ScHf<sub>2</sub>Pt<sub>9</sub> [#123] by r2SCAN (remark: metallic, and in good metals electrons carry most of the heat) → bulk over shear modulus 2.19, longitudinal sound speed 4.54 km/s, transverse sound speed 2.42 km/s, mean sound speed 2.70 km/s, Debye temperature 319 K, minimum lattice thermal conductivity 0.82 W/(m K)
BaGeS<sub>2</sub> [#26] by r2SCAN+rVV10 → bulk over shear modulus 1.75, longitudinal sound speed 4.24 km/s, transverse sound speed 2.42 km/s, mean sound speed 2.69 km/s, Debye temperature 270 K, minimum lattice thermal conductivity 0.58 W/(m K)
Sc4Rh5Ga [P4/mmm] by r2SCAN (remark: metallic, and in good metals electrons carry most of the heat) → bulk over shear modulus 2.34, longitudinal sound speed 5.61 km/s, transverse sound speed 2.93 km/s, mean sound speed 3.28 km/s, Debye temperature 388 K, minimum lattice thermal conductivity 1.0 W/(m K)
V2PdPt [P4/mmm] by r2SCAN (remark: metallic, and in good metals electrons carry most of the heat) → bulk over shear modulus 1.93, longitudinal sound speed 5.21 km/s, transverse sound speed 2.88 km/s, mean sound speed 3.21 km/s, Debye temperature 395 K, minimum lattice thermal conductivity 1.0 W/(m K)
LaBiTe [#129] by r2SCAN+rVV10 (remark: metallic, and in good metals electrons carry most of the heat) → bulk over shear modulus 1.76, longitudinal sound speed 3.51 km/s, transverse sound speed 2.00 km/s, mean sound speed 2.22 km/s, Debye temperature 207 K, minimum lattice thermal conductivity 0.41 W/(m K)
Ca<sub>2</sub>BiAs<sub>2</sub> [#127] by r2SCAN+rVV10 (remark: metallic, and in good metals electrons carry most of the heat) → bulk over shear modulus 2.07, longitudinal sound speed 3.97 km/s, transverse sound speed 2.15 km/s, mean sound speed 2.40 km/s, Debye temperature 243 K, minimum lattice thermal conductivity 0.53 W/(m K)
La<sub>2</sub>CuN<sub>2</sub>F<sub>2</sub> [#139] by r2SCAN (remark: metallic, and in good metals electrons carry most of the heat) → bulk over shear modulus 2.09, longitudinal sound speed 5.66 km/s, transverse sound speed 3.06 km/s, mean sound speed 3.41 km/s, Debye temperature 413 K, minimum lattice thermal conductivity 1.1 W/(m K)
WNi<sub>5</sub>Cu<sub>2</sub> [#139] by r2SCAN (remark: metallic, and in good metals electrons carry most of the heat) → bulk over shear modulus 2.47, longitudinal sound speed 5.53 km/s, transverse sound speed 2.83 km/s, mean sound speed 3.18 km/s, Debye temperature 422 K, minimum lattice thermal conductivity 1.2 W/(m K)
Sr<sub>2</sub>Pd<sub>3</sub>Ga<sub>4</sub>Sn [#115] by r2SCAN (remark: metallic, and in good metals electrons carry most of the heat) → bulk over shear modulus 3.40, longitudinal sound speed 3.93 km/s, transverse sound speed 1.80 km/s, mean sound speed 2.03 km/s, Debye temperature 220 K, minimum lattice thermal conductivity 0.55 W/(m K)
Ca<sub>3</sub>Ir<sub>2</sub>Ga<sub>3</sub> [#62] by r2SCAN (remark: metallic, and in good metals electrons carry most of the heat) → bulk over shear modulus 2.81, longitudinal sound speed 4.00 km/s, transverse sound speed 1.97 km/s, mean sound speed 2.21 km/s, Debye temperature 236 K, minimum lattice thermal conductivity 0.57 W/(m K)
FeCo4Al5 [P4/mmm] by r2SCAN (remark: metallic, and in good metals electrons carry most of the heat) → bulk over shear modulus 1.35, longitudinal sound speed 7.33 km/s, transverse sound speed 4.48 km/s, mean sound speed 4.94 km/s, Debye temperature 650 K, minimum lattice thermal conductivity 1.8 W/(m K)
ZrTaB<sub>3</sub> [#63] by r2SCAN (remark: metallic, and in good metals electrons carry most of the heat) → bulk over shear modulus 1.17, longitudinal sound speed 7.77 km/s, transverse sound speed 4.91 km/s, mean sound speed 5.41 km/s, Debye temperature 732 K, minimum lattice thermal conductivity 2.0 W/(m K)
Hf<sub>3</sub>CuAu<sub>2</sub>Zn<sub>3</sub> [#189] by r2SCAN (remark: metallic, and in good metals electrons carry most of the heat) → bulk over shear modulus 2.05, longitudinal sound speed 4.33 km/s, transverse sound speed 2.36 km/s, mean sound speed 2.63 km/s, Debye temperature 304 K, minimum lattice thermal conductivity 0.76 W/(m K)
LaGaAl<sub>2</sub> [#38] by r2SCAN (remark: metallic, and in good metals electrons carry most of the heat) → bulk over shear modulus 1.53, longitudinal sound speed 5.04 km/s, transverse sound speed 2.98 km/s, mean sound speed 3.30 km/s, Debye temperature 350 K, minimum lattice thermal conductivity 0.78 W/(m K)
Sr<sub>2</sub>YWO<sub>6</sub> [#12] by r2SCAN+U → bulk over shear modulus 2.42, longitudinal sound speed 5.98 km/s, transverse sound speed 3.09 km/s, mean sound speed 3.46 km/s, Debye temperature 427 K, minimum lattice thermal conductivity 1.2 W/(m K)
Cu2Cr3HfSe8 [R-3m] by r2SCAN (remark: metallic, and in good metals electrons carry most of the heat) → bulk over shear modulus 2.61, longitudinal sound speed 4.36 km/s, transverse sound speed 2.19 km/s, mean sound speed 2.46 km/s, Debye temperature 266 K, minimum lattice thermal conductivity 0.64 W/(m K)